Simulation summary

ωB97X-D3(BJ) gives the first-order saddle point on the gas-phase ligand-exchange pathway from Ga(CH₃)₃ + BCl₃ to Ga(CH₃)₂Cl + BCl₂CH₃ (via the spin-singlet route) a B-C distance (forming bond) of 2.38 Å and a B-C Mayer bond order (forming bond) of 0.29.
ωB97X-D3(BJ) predicts that the ligand-exchange pathway from BBr₃ + Al(CH₃)₃ to BBr₂CH₃ + Al(CH₃)₂Br in the gas phase has a B-C distance (new bond in the first product) of 1.55 Å, a B-C Mayer bond order (new bond in the first product) of 1.23, a Hirshfeld charge on the B in the first product of 0.14 e, a Al-Br distance (new bond in the second product) of 2.27 Å, a Al-Br Mayer bond order (new bond in the second product) of 1.12 and a Hirshfeld charge on the Al in the second product of 0.55 e.
ωB97X-D3(BJ) predicts that an intermediate in the gas-phase exchange of ligands between B(CH₃)₃ and BH₃ to give BH(CH₃)₂ and BH₂CH₃ (spin multiplicity 1, containing both the breaking and the forming bonds) has a B-C distance (bond that the reaction forms) of 1.72 Å and a B-C Mayer bond order (bond that the reaction forms) of 0.65.
PBE0-D3(BJ) predicts that gaseous BMe2(Me-amd) (Me-amd: N,N'-dimethylacetamidinato) has a B-C distance (centre to ligand) of 1.599 Å, a B-N distance (centre to ligand) of 1.608 Å, an intrinsic atomic orbital charge on the central B of 0.30 e and a Bader charge on the central B of 2.05 e.
ωB97X-D3(BJ) gives gaseous B(CH2tBu)Cl2⁻ (doublet, anion of: dichloro(neopentyl)borane) a B-C distance (center to ligand) of 1.607 Å, a B-Cl distance (center to ligand) of 1.876 Å, a smallest C-B-Cl angle of 113 degrees, a largest C-B-Cl angle of 114 degrees and a Cl-B-Cl angle of 110 degrees.
ωB97X-D3(BJ) gives gaseous BMe2(NMe3)⁺ (singlet, cation of: dimethyl(trimethylamine)boron) a B-C distance (center to ligand) of 1.551 Å, a B-N distance of 1.576 Å, a C-B-C angle of 124 degrees and a C-B-N angle of 118 degrees.
ωB97X-D3(BJ) predicts that gaseous BMe2(NH3) (name: amminedimethylboron) has a B-C distance (center to ligand) of 1.596 Å, a B-N distance of 1.640 Å, a C-B-C angle of 120 degrees and a C-B-N angle of 108 degrees.
PBE0-D3(BJ) gives gaseous BMe3(PMe3) a B-C distance (centre to ligand) of 1.625 Å, a B-P distance (centre to ligand) of 1.961 Å, an intrinsic atomic orbital charge on the central B of -0.06 e and a Bader charge on the central B of 1.80 e.
PBE0-D3(BJ) predicts that gaseous [BMe2(OAc)]2 has a B-C distance (centre to ligand) of 1.595 Å, a shortest B-O distance (centre to ligand) of 1.544 Å, a longest B-O distance (centre to ligand) of 1.559 Å, an intrinsic atomic orbital charge on the central B of 0.40 e, a Bader charge on the central B of 2.12 e and a distance between the two central atoms of 3.512 Å.
ωB97X-D3(BJ) predicts that gaseous BMe2(OSiH3) (name: dimethyl(siloxy)borane) has a B-C distance (center to ligand) of 1.575 Å, a B-O distance of 1.374 Å, a C-B-C angle of 122 degrees, a smallest C-B-O angle of 118 degrees and a largest C-B-O angle of 120 degrees.
ωB97X-D3(BJ) gives gaseous B(vinyl)2⁻ (triplet, anion of: divinylboron) a B-C distance (center to ligand) of 1.460 Å and a C-B-C angle of 178 degrees.
ωB97X-D3(BJ) predicts that gaseous BMeI2 (name: diiodo(methyl)borane) has a B-C distance of 1.554 Å, a B-I distance (center to ligand) of 2.113 Å, a C-B-I angle of 121 degrees and a I-B-I angle of 118 degrees.